DFT results

CeIrAlH2 [P63/mmc], neutral Ce-on-Al antisite, 30-atom cell / HSE / average DOS within approximately ±0.4 eV of the Fermi level: 0.356 states/eV per atom / spin polarisation near the Fermi level: 10.63 % / maximum atom-resolved spin moment: 0.938 Bohr magnetons
Y5Ir2In4 [Pbam] / r²SCAN / length of lattice vector a: 8.005 angstrom / unit-cell parameter b: 18.11 angstrom / unit-cell parameter c: 3.666 angstrom
V2MoTe6 [C2/m], sheet, 2 layers / HSE06+D3(BJ) (remark: doubtful) / average DOS within approximately ±0.2 eV of the Fermi level: 0.199 states/eV per atom
NbWS3Se, free-standing 2D crystal / r²SCAN / average DOS within approximately ±0.4 eV of the Fermi level: 0.398 states/eV per atom
hexagonal Ti2PSb [P6_3/mmc, #194] / HSE / average DOS within approximately ±0.4 eV of the Fermi level: 0.326 states/eV per atom
trigonal BaSr2Ca4 [P3m1, #156], (11-20) surface, slab thickness = 10.0 Å / HISS / calculated band-gap energy: 0.00 eV
α-Ta2C, In_Ta center, 1-in-18 replacement / r2SCAN+SOC / average DOS within approximately ±0.4 eV of the Fermi level: 0.251 states/eV per atom
hexagonal Fe3Sn [P6_3/mmc, #194] / r²SCAN / average DOS within approximately ±0.4 eV of the Fermi level: 0.517 states/eV per atom / spin polarisation near the Fermi level: -25.76 % / maximum atom-resolved spin moment: 2.600 Bohr magnetons [measured: ordered moment = 2.27 μB (D0_19, for Fe, 77 K)]
TiTaSn4 [I4/mcm], neutral Sn-on-Ti antisite, 24-atom cell / r²SCAN / average DOS within approximately ±0.4 eV of the Fermi level: 0.559 states/eV per atom
orthorhombic SrRu2Ge2 [Fddd, #70], (001) surface, slab thickness = 9.7 Å / r2SCAN+SOC / average DOS within approximately ±0.2 eV of the Fermi level: 0.463 states/eV per atom
cubic Nb2WMo [Fm-3m, #225], (110) surface, slab thickness = 6.8 Å / GGA-PBEsol / average DOS within approximately ±0.2 eV of the Fermi level: 1.090 states/eV per atom
trigonal MgZn2N2 [P-3m1, #164] / WC / calculated lowest direct band-gap energy E_dir: 0.384 eV
tetragonal KNaCdSnS4 [I-4, #82], (100) surface, slab thickness = 13.9 Å / SCAN+rVV10 / valence band maximum below the vacuum level: 6.21 eV
rhombohedral MgNi2Cu3 [R-3m, #166], (0001) surface, slab thickness = 6.3 Å / BEEF-vdW / workfunction: 4.44 eV
BeCd3HgS5 [P1] / GGA-PBEsol / cell volume per atom: 22.2 Å3/atom
hexagonal MnSe [P6_3/mmc, #194] / DFT-LDA (remark: not the ground state) / total magnetic moment per atom: 1.75 μB/atom
orthorhombic SnGe3Te4 [Amm2, #38] / r2SCAN+rVV10 / formation energy: -0.01 eV atom⁻¹
tetragonal Sr4CaO5 [I4/m, #87] / MACE-MPA-0+D3(BJ) (machine-learned potential) / formation energy: -3.03 eV atom⁻¹
rhombohedral CaHgBr2 [R-3m, #166], (11-20) surface, slab thickness = 14.5 Å / rev-vdW-DF2 (remark: doubtful: it includes the strain energy of another functional's geometry) / specific surface energy: 0.35 J/m2
monoclinic Ge7Si [Pm, #6], neutral Vac_Si center, cell size N_atoms = 32 / r²SCAN (remark: doubtful: the moment doesn't fit the electron count, so bands are partly filled on this k-mesh) / total magnetic moment per cell: 0.518 Bohr magnetons / maximum atom-resolved spin moment: 0.129 Bohr magnetons
tetragonal BaCa2Au2 [I4/mmm, #139] / SevenNet-0 (machine-learned potential) / cell volume per atom: 32.6 Å3/atom
tetragonal BaNi2Ga2 [I4/mmm, #139] / r²SCAN / length of lattice vector a: 4.169 angstrom / unit-cell parameter c: 11.20 angstrom / crystallographic density Dx: 6.725 g/cm^3 / avg. NN distance rNN: 2.612 angstrom / shortest interatomic distance: 2.433 angstrom
orthorhombic Ti3VC3 [Cmcm, #63], (001) surface, slab thickness = 4.3 Å / DFT-LDA / average DOS within approximately ±0.2 eV of the Fermi level: 0.416 states/eV per atom
orthorhombic RaMg2S3 [Immm, #71], (010) surface, slab thickness = 7.8 Å / HLE16 / valence band maximum below the vacuum level: 5.46 eV
GaNbO4 [Pnc2], (010) surface, 4.7 Å film / HSE / valence band maximum below the vacuum level: 9.80 eV
cubic Sc4Si3 [I-43d, #220], Ge_Si center, 1-in-12 replacement / TM (remark: doubtful: it includes the strain energy of another functional's geometry) / energy of substitution: -0.27 eV
tetragonal Y3Fe2B2N3 [I4/mmm, #139], (100) surface, slab thickness = 6.8 Å / DFT-LDA / workfunction: 3.00 eV
tetragonal La2VAsO8 [I-4m2, #119] / M11-L / threshold energy for strong absorption (10 per micrometer): 4.298 eV / reflectance at 589 nm: 11.38 % / 589 nm refractive index: 2.018 / absorption index k at 589 nm: 0.000 / 193 nm refractive index: 2.353 / absorption index k at 193 nm: 0.528
orthorhombic Mg7ZnO8 [Pmmm, #47], neutral Vac_Mg center (site 3 of 4), cell size N_atoms = 32 / TASK / total magnetic moment per cell: 1.996 Bohr magnetons / maximum atom-resolved spin moment: 0.296 Bohr magnetons
MgCd4S3Se2 [Cm], Bi substituting for Cd (next to 4 Se), 1 in 12 / SevenNet-l3i5 (machine-learned potential) / energy of substitution: 1.19 eV
Sc4AgZn [P4/mmm], Al substituting for Zn, 1 in 4 / GAM / average DOS within approximately ±0.4 eV of the Fermi level: 1.360 states/eV per atom
rhombohedral Li4RuH6 [R-3c, #167] / DD-RSH-CAM / calculated largest gap near EF: 5.323 eV / calculated energy gap between occupied and unoccupied states: 5.323 eV